## monoclinic Cl4CsK2Tl (space group P2/m), ε_biax = +1.5% in the (010) plane
SCAN results
electron effective mass: 0.73 electron masses

## orthorhombic GaSe3Y (space group Pnma)
SCAN0 results
calculated smallest direct gap: 2.189 eV

## orthorhombic Mo13Nb3 (space group Amm2), under biaxial strain of -2.4% in the (001) plane, other dimensions fixed
CHGNet 0.3.0 (machine-learned potential) results
energy relative to the unstrained cell: 33.78 meV/atom
mean in-plane stress, positive in tension: -14.96 GPa

## monoclinic Bi4SSe5 (space group C2/m)
r2SCAN+D3(BJ) results
calculated band gap: 0.37 eV